First-principles data

Calculations on Ti4Ta2Nb2W intermetallic in #2 with r2SCAN meta-GGA yield a plasma frequency of 4.01 eV, a rms Fermi velocity of 2.81 ×10⁵ m/s, a resistivity times mean free path of 9.32 ×10⁻¹⁶ Ω m², a lowest plasma frequency of 3.79 eV, a highest plasma frequency of 4.34 eV and a resistivity times mean free path along best axis of 8.05 ×10⁻¹⁶ Ω m².
With r2SCAN meta-GGA, we obtain for SrIrSb (strontium iridium antimonide) in #62 a plasma frequency of 3.46 eV, a rms Fermi velocity of 4.47 ×10⁵ m/s, a resistivity times mean free path of 19.5 ×10⁻¹⁶ Ω m², a lowest plasma frequency of 2.84 eV, a highest plasma frequency of 4.19 eV and a resistivity times mean free path along best axis of 14.3 ×10⁻¹⁶ Ω m².
With r2SCAN meta-GGA, we obtain for Ca2CoAgN (calcium cobalt silver nitride) in #123 a plasma frequency of 3.32 eV, a rms Fermi velocity of 4.39 ×10⁵ m/s, a resistivity times mean free path of 20.8 ×10⁻¹⁶ Ω m², a lowest plasma frequency of 3.14 eV, a highest plasma frequency of 3.64 eV and a resistivity times mean free path along best axis of 20.8 ×10⁻¹⁶ Ω m².
Calculations on Ti3Ir2CuGa2Al in #38 with r2SCAN meta-GGA yield a plasma frequency of 1.39 eV, a rms Fermi velocity of 2.32 ×10⁵ m/s, a resistivity times mean free path of 74.2 ×10⁻¹⁶ Ω m², a lowest plasma frequency of 0.92 eV, a highest plasma frequency of 1.84 eV and a resistivity times mean free path along best axis of 59.6 ×10⁻¹⁶ Ω m².
Calculations on Sc2Ir5B2P in #127 with r2SCAN meta-GGA yield a plasma frequency of 3.98 eV, a rms Fermi velocity of 6.24 ×10⁵ m/s, a resistivity times mean free path of 20.2 ×10⁻¹⁶ Ω m², a lowest plasma frequency of 2.48 eV, a highest plasma frequency of 5.93 eV and a resistivity times mean free path along best axis of 8.83 ×10⁻¹⁶ Ω m².
Calculations on Cu3SiSe2S2 in #5 with r2SCAN meta-GGA yield a plasma frequency of 2.58 eV, a rms Fermi velocity of 2.48 ×10⁵ m/s, a resistivity times mean free path of 20.2 ×10⁻¹⁶ Ω m², a lowest plasma frequency of 2.49 eV, a highest plasma frequency of 2.65 eV and a resistivity times mean free path along best axis of 18.5 ×10⁻¹⁶ Ω m².
With r2SCAN meta-GGA, we obtain for Nb2Ga intermetallic in #140 a plasma frequency of 3.82 eV, a rms Fermi velocity of 4.21 ×10⁵ m/s, a resistivity times mean free path of 14.5 ×10⁻¹⁶ Ω m², a lowest plasma frequency of 3.47 eV, a highest plasma frequency of 4.44 eV and a resistivity times mean free path along best axis of 10.2 ×10⁻¹⁶ Ω m².
With r2SCAN meta-GGA, we obtain for Nb2WMo6 intermetallic in #12 a plasma frequency of 7.16 eV, a rms Fermi velocity of 8.16 ×10⁵ m/s, a resistivity times mean free path of 8.17 ×10⁻¹⁶ Ω m², a lowest plasma frequency of 7.05 eV, a highest plasma frequency of 7.22 eV and a resistivity times mean free path along best axis of 7.98 ×10⁻¹⁶ Ω m².
With r2SCAN meta-GGA, we obtain for Ba2Pt5Si4 (barium platinum silicide) in #12 a plasma frequency of 3.22 eV, a rms Fermi velocity of 4.30 ×10⁵ m/s, a resistivity times mean free path of 21.6 ×10⁻¹⁶ Ω m², a lowest plasma frequency of 3.13 eV, a highest plasma frequency of 3.36 eV and a resistivity times mean free path along best axis of 20.8 ×10⁻¹⁶ Ω m².
Calculations on LiPt intermetallic in #187 with r2SCAN meta-GGA yield a plasma frequency of 7.14 eV, a rms Fermi velocity of 9.66 ×10⁵ m/s, a resistivity times mean free path of 9.62 ×10⁻¹⁶ Ω m², a lowest plasma frequency of 3.43 eV, a highest plasma frequency of 8.40 eV and a resistivity times mean free path along best axis of 7.10 ×10⁻¹⁶ Ω m².
With r2SCAN meta-GGA, we obtain for Zr8C3N3S2 in P-3m1 a plasma frequency of 3.02 eV, a rms Fermi velocity of 4.36 ×10⁵ m/s, a resistivity times mean free path of 26.5 ×10⁻¹⁶ Ω m², a lowest plasma frequency of 2.41 eV, a highest plasma frequency of 3.28 eV and a resistivity times mean free path along best axis of 22.4 ×10⁻¹⁶ Ω m².
With r2SCAN meta-GGA, we obtain for Ti3CoAu intermetallic in #63 a plasma frequency of 2.97 eV, a rms Fermi velocity of 2.75 ×10⁵ m/s, a resistivity times mean free path of 17.5 ×10⁻¹⁶ Ω m², a lowest plasma frequency of 2.06 eV, a highest plasma frequency of 3.36 eV and a resistivity times mean free path along best axis of 14.3 ×10⁻¹⁶ Ω m².
Calculations on FeCoSb4 in P2/m with r2SCAN meta-GGA yield a plasma frequency of 2.33 eV, a rms Fermi velocity of 4.64 ×10⁵ m/s, a resistivity times mean free path of 46.3 ×10⁻¹⁶ Ω m², a lowest plasma frequency of 1.21 eV, a highest plasma frequency of 3.56 eV and a resistivity times mean free path along best axis of 21.1 ×10⁻¹⁶ Ω m².
With r2SCAN meta-GGA, we obtain for SrScAu2Ga2 intermetallic in #164 a plasma frequency of 4.12 eV, a rms Fermi velocity of 5.72 ×10⁵ m/s, a resistivity times mean free path of 18.5 ×10⁻¹⁶ Ω m², a lowest plasma frequency of 2.80 eV, a highest plasma frequency of 4.64 eV and a resistivity times mean free path along best axis of 15.8 ×10⁻¹⁶ Ω m².
With r2SCAN+U, we obtain for CdNp2F11 (cadmium neptunium fluoride) in #72 a plasma frequency of 0.64 eV, a rms Fermi velocity of 0.84 ×10⁵ m/s, a resistivity times mean free path of 109 ×10⁻¹⁶ Ω m², a lowest plasma frequency of 0.25 eV, a highest plasma frequency of 0.98 eV and a resistivity times mean free path along best axis of 48.5 ×10⁻¹⁶ Ω m².
Calculations on CaSb (calcium antimonide) in #189 with r2SCAN+rVV10 yield a plasma frequency of 2.96 eV, a rms Fermi velocity of 7.37 ×10⁵ m/s, a resistivity times mean free path of 47.5 ×10⁻¹⁶ Ω m², a lowest plasma frequency of 1.10 eV, a highest plasma frequency of 4.88 eV and a resistivity times mean free path along best axis of 19.6 ×10⁻¹⁶ Ω m².
With r2SCAN meta-GGA, we obtain for La8Ge5S in #82 a plasma frequency of 1.55 eV, a rms Fermi velocity of 2.00 ×10⁵ m/s, a resistivity times mean free path of 44.9 ×10⁻¹⁶ Ω m², a lowest plasma frequency of 1.47 eV, a highest plasma frequency of 1.59 eV and a resistivity times mean free path along best axis of 43.8 ×10⁻¹⁶ Ω m².
With r2SCAN meta-GGA, we obtain for Sr3Pd2In9 intermetallic in #71 a plasma frequency of 3.42 eV, a rms Fermi velocity of 5.79 ×10⁵ m/s, a resistivity times mean free path of 25.8 ×10⁻¹⁶ Ω m², a lowest plasma frequency of 3.15 eV, a highest plasma frequency of 3.77 eV and a resistivity times mean free path along best axis of 22.1 ×10⁻¹⁶ Ω m².
Calculations on TaVRhIr in I-4m2 with r2SCAN meta-GGA yield a plasma frequency of 4.36 eV, a rms Fermi velocity of 4.28 ×10⁵ m/s, a resistivity times mean free path of 12.0 ×10⁻¹⁶ Ω m², a lowest plasma frequency of 4.04 eV, a highest plasma frequency of 4.52 eV and a resistivity times mean free path along best axis of 11.2 ×10⁻¹⁶ Ω m².
With r2SCAN+rVV10, we obtain for Sr2Sn2Bi in P4/mbm a plasma frequency of 3.39 eV, a rms Fermi velocity of 7.48 ×10⁵ m/s, a resistivity times mean free path of 33.0 ×10⁻¹⁶ Ω m², a lowest plasma frequency of 3.21 eV, a highest plasma frequency of 3.73 eV and a resistivity times mean free path along best axis of 23.9 ×10⁻¹⁶ Ω m².
With r2SCAN meta-GGA, we obtain for Ba2ZrO3 (barium zirconium oxide) in #71 a plasma frequency of 1.07 eV, a rms Fermi velocity of 2.66 ×10⁵ m/s, a resistivity times mean free path of 149 ×10⁻¹⁶ Ω m², a lowest plasma frequency of 0.21 eV, a highest plasma frequency of 1.64 eV and a resistivity times mean free path along best axis of 72.6 ×10⁻¹⁶ Ω m².
Calculations on LaCo2Al9 intermetallic in #191 with r2SCAN meta-GGA yield a plasma frequency of 1.98 eV, a rms Fermi velocity of 2.89 ×10⁵ m/s, a resistivity times mean free path of 43.0 ×10⁻¹⁶ Ω m², a lowest plasma frequency of 1.98 eV, a highest plasma frequency of 2.00 eV and a resistivity times mean free path along best axis of 41.0 ×10⁻¹⁶ Ω m².
Calculations on AuSc4Se3 (gold scandium selenide) in #13 with r2SCAN meta-GGA yield a plasma frequency of 1.91 eV, a rms Fermi velocity of 2.32 ×10⁵ m/s, a resistivity times mean free path of 34.2 ×10⁻¹⁶ Ω m², a lowest plasma frequency of 1.73 eV, a highest plasma frequency of 2.21 eV and a resistivity times mean free path along best axis of 27.0 ×10⁻¹⁶ Ω m².
With r2SCAN meta-GGA, we obtain for TaMnAl2 intermetallic in #99 a plasma frequency of 3.04 eV, a rms Fermi velocity of 3.34 ×10⁵ m/s, a resistivity times mean free path of 18.9 ×10⁻¹⁶ Ω m², a lowest plasma frequency of 2.44 eV, a highest plasma frequency of 3.30 eV and a resistivity times mean free path along best axis of 16.7 ×10⁻¹⁶ Ω m².
With r2SCAN meta-GGA, we obtain for Zr5InSb2 in I4/mcm a plasma frequency of 2.60 eV, a rms Fermi velocity of 3.19 ×10⁵ m/s, a resistivity times mean free path of 25.7 ×10⁻¹⁶ Ω m², a lowest plasma frequency of 1.69 eV, a highest plasma frequency of 3.81 eV and a resistivity times mean free path along best axis of 13.1 ×10⁻¹⁶ Ω m².
Calculations on Ti5RhIr4 intermetallic in #123 with r2SCAN meta-GGA yield a plasma frequency of 5.37 eV, a rms Fermi velocity of 4.20 ×10⁵ m/s, a resistivity times mean free path of 7.93 ×10⁻¹⁶ Ω m², a lowest plasma frequency of 4.83 eV, a highest plasma frequency of 6.30 eV and a resistivity times mean free path along best axis of 6.51 ×10⁻¹⁶ Ω m².
Calculations on Ti10Ga3Sb3 (titanium gallium antimonide) in #189 with r2SCAN meta-GGA yield a plasma frequency of 2.11 eV, a rms Fermi velocity of 2.27 ×10⁵ m/s, a resistivity times mean free path of 26.2 ×10⁻¹⁶ Ω m², a lowest plasma frequency of 1.83 eV, a highest plasma frequency of 2.60 eV and a resistivity times mean free path along best axis of 18.8 ×10⁻¹⁶ Ω m².
With r2SCAN meta-GGA, we obtain for Ta4GaC2P in #187 a plasma frequency of 4.75 eV, a rms Fermi velocity of 6.25 ×10⁵ m/s, a resistivity times mean free path of 14.4 ×10⁻¹⁶ Ω m², a lowest plasma frequency of 2.82 eV, a highest plasma frequency of 5.46 eV and a resistivity times mean free path along best axis of 11.2 ×10⁻¹⁶ Ω m².
Calculations on Rh5PdGa4 in P4/mmm with r2SCAN meta-GGA yield a plasma frequency of 3.85 eV, a rms Fermi velocity of 3.79 ×10⁵ m/s, a resistivity times mean free path of 14.0 ×10⁻¹⁶ Ω m², a lowest plasma frequency of 2.32 eV, a highest plasma frequency of 4.42 eV and a resistivity times mean free path along best axis of 10.6 ×10⁻¹⁶ Ω m².
With r2SCAN+rVV10, we obtain for La4As2SeS in #74 a plasma frequency of 3.93 eV, a rms Fermi velocity of 6.71 ×10⁵ m/s, a resistivity times mean free path of 22.2 ×10⁻¹⁶ Ω m², a lowest plasma frequency of 3.83 eV, a highest plasma frequency of 4.02 eV and a resistivity times mean free path along best axis of 21.5 ×10⁻¹⁶ Ω m².
With r2SCAN meta-GGA, we obtain for YHfRh2 in P4/mmm a plasma frequency of 5.18 eV, a rms Fermi velocity of 5.42 ×10⁵ m/s, a resistivity times mean free path of 10.5 ×10⁻¹⁶ Ω m², a lowest plasma frequency of 4.88 eV, a highest plasma frequency of 5.75 eV and a resistivity times mean free path along best axis of 9.36 ×10⁻¹⁶ Ω m².
With r2SCAN meta-GGA, we obtain for Pt6AgIn8 intermetallic in #148 a plasma frequency of 5.06 eV, a rms Fermi velocity of 8.47 ×10⁵ m/s, a resistivity times mean free path of 17.0 ×10⁻¹⁶ Ω m², a lowest plasma frequency of 4.58 eV, a highest plasma frequency of 5.28 eV and a resistivity times mean free path along best axis of 16.0 ×10⁻¹⁶ Ω m².